rhombohedral YOF(011̄2)/tetragonal Bi₂O₂Se(101) heterojunction, coincidence cell 3
functional: r2SCAN+rVV10 with HSE06 band edges
ΔE_v (film relative to the substrate): -2.83 eV
ΔE_c (film relative to the substrate): 2.88 eV

Fm-3m Co2MnSn(100) on Pm-3m BaZrO3(100)
functional: r2SCAN+rVV10
remark: this method failed a lab check: work of separation
work of separation W_sep: 2.75 J/m2

P63mc CdBr2(0001) [4H polytype] on Fm-3m RbBr(100)
functional: r2SCAN+rVV10 with HSE06 band edges
ΔE_v (film relative to the substrate): -1.39 eV
ΔE_c (film relative to the substrate): -2.86 eV

Ge₀.₅₆₂₅Si₀.₄₃₇₅–Ge₀.₀₆₂₅Si₀.₉₃₇₅ heterointerface grown on Si(001)
functional: HSE06 + SOC
ΔE_c (second layer relative to the first layer): -0.180 eV
ΔE_v (first layer relative to the second layer): 0.520 eV
calculated energy gap of the first layer: 0.733 eV
calculated energy gap of the second layer: 1.07 eV

Al₂Ni₂TaHf (No. 36), partner: sapphire(0001)
functional: r2SCAN
interfacial work of adhesion to the α-alumina (0001) surface, computed with r2SCAN: 2.97 J/m2

hexagonal LaGa₂(0001)/orthorhombic BaCu₂Se₂(101) Schottky contact
functional: r2SCAN+rVV10 with HSE06 band edges
remark: this method failed a lab check: a barrier's change between two metals on one substrate
electron Schottky barrier: 0.528 eV
hole Schottky barrier: 1.16 eV

monolayer PtS2 on graphite
functional: r2SCAN+rVV10
W_ad (unrelaxed): 0.306 J/m2
equilibrium interlayer distance d_eq: 3.38 angstrom
WF of the contact: 4.31 eV
vacuum level (VL) shift due to the added sheet: 0.459 eV

F-43m GaAs(100) on Cmcm AgCuS(010)
functional: r2SCAN+rVV10
shortest film–substrate distance: 2.29 angstrom

Fm-3m CaTe(100) on Pnma BaCeO3(010)
functional: r2SCAN+rVV10 with HSE06 band edges
ΔE_v (film relative to the substrate): 3.13 eV
ΔE_c (film relative to the substrate): 1.26 eV

Fm-3m LaMg3(111) on P63/mmc WS2(0001)
functional: r2SCAN+rVV10
shortest film–substrate distance: 2.94 angstrom
potential step due to the interface dipole: -1.84 eV

Fm-3m SrS(100) on I41/amd ScPO4(110)
functional: r2SCAN+rVV10
work of separation W_sep: 0.416 J/m2
shortest film–substrate distance: 2.49 angstrom
potential step due to the interface dipole: -0.651 eV

cubic YH₂(111)/cubic ZnS(111)A, coincidence cell 2
functional: r2SCAN+rVV10
shortest film–substrate distance: 2.49 angstrom
potential step due to the interface dipole: -2.17 eV

CuAl2SiBS7 (P31)
functional: r2SCAN
misfit strain ε on the GaAs(111) substrate (optimal simple match with symmetry preserved): 2.4 %

P63/m Ti3Se4(10-10) on Fm-3m NaBr(110)
functional: r2SCAN+rVV10
shortest film–substrate distance: 2.62 angstrom
potential step due to the interface dipole: 1.30 eV

trigonal MgCl₂(0001)/tetragonal HfO₂(101) heterojunction
functional: r2SCAN+rVV10 with HSE06 band edges
ΔE_v (film relative to the substrate): -1.25 eV
ΔE_c (film relative to the substrate): -0.552 eV

cubic KH(100)/orthorhombic AlInN₂(010) [wurtzite (10-10)], coincidence cell 3
functional: r2SCAN+rVV10
work of separation W_sep: 0.923 J/m2
shortest film–substrate distance: 1.88 angstrom
potential step due to the interface dipole: -2.66 eV

Ga₀.₁₂₅In₀.₈₇₅As–In₀.₆₈₇₅Al₀.₂₅Ga₀.₀₆₂₅As heterointerface grown on In₀.₃₇₅Al₀.₆₂₅As(001)
functional: HSE06 + SOC
ΔE_c (second layer relative to the first layer): 0.350 eV
ΔE_v (first layer relative to the second layer): 0.201 eV
calculated energy gap of the first layer: 0.376 eV
calculated energy gap of the second layer: 0.927 eV

tetragonal SnO₂(101)/tetragonal CuBS₂(103)
functional: r2SCAN+rVV10
work of separation W_sep: 1.14 J/m2
shortest film–substrate distance: 1.37 angstrom
potential step due to the interface dipole: -0.718 eV

trigonal SiTe₂(011̄1)/cubic NaBr(100) Schottky contact
functional: r2SCAN+rVV10 with HSE06 band edges
remark: this method failed a lab check: a barrier's change between two metals on one substrate
electron Schottky barrier: 2.99 eV
hole Schottky barrier: 2.35 eV

orthorhombic SrHfO₃(010)/tetragonal HfO₂(001), coincidence cell 2
functional: r2SCAN+rVV10
work of separation W_sep: 1.80 J/m2
shortest film–substrate distance: 2.00 angstrom
potential step due to the interface dipole: -0.823 eV

CsZr2N3 (P-3m1)
functional: r2SCAN
net magnetic moment μ: 0.00 μB per atom

Rh₂CaO₄ (No. 62)
functional: HSE06
calculated E_g: 2.75 eV

Zr2CuAl8 (P4/mmm)
functional: PBEsol
density: 4.20 g/cm3
energy above the convex hull of competing phases: 59 meV per atom
DOS at the Fermi level: 0.41 per eV per atom

rhombohedral Y₂C(0001)/trigonal TiSe₂(0001)
functional: r2SCAN+rVV10
work of separation W_sep: 3.16 J/m2
shortest film–substrate distance: 2.95 angstrom
work function difference (film minus the substrate): -1.42 eV